Calculated properties

Compound	Symmetry	Functional	Remark	ΔEf [eV per atom]	lab value
Li4GeS4	Pnma	RPBE	-	-1.0	-
Tl2SeO4	Pnma	LDA	it relaxed far from the starting structure	-1.0	formation enthalpy -151 kcal/mol, or -0.935 eV/atom (298 K)
CsVO3	Pbcm	r2SCAN+D4	-	-2.6	-
Pd2HfGa	Fm-3m, cubic	HSE06, corrected for spin-orbit coupling	-	-0.9	-
Sr-åkermanite (Sr2MgSi2O7)	-	BLYP	-	-3.1	formation enthalpy -921.74 kcal/mol (298 K)
Li2B4O7	I41cd, tetragonal	LAK	-	-2.6	formation enthalpy -3374.4 kJ/mol (tetragonal, 298 K)
orthorhombic LiInS2	-	RPBE	-	-0.9	-
ordered chalcopyrite ZnSnP2	-	PBE0	-	-0.3	formation enthalpy -86.6 kJ/mol
V2GeC	P63/mmc	r2SCAN+D4	-	-0.6	-
SrGe2	P-3m1, trigonal	r2SCAN0	-	-0.6	-
NaCl-type CaTe	-	HSE06	-	-1.8	formation enthalpy -263.6 kJ/mol, or -1.366 eV/atom (B1, 298.15 K)
Cs2ZnGe3Te8	P212121, orthorhombic	PBEsol	-	-0.4	-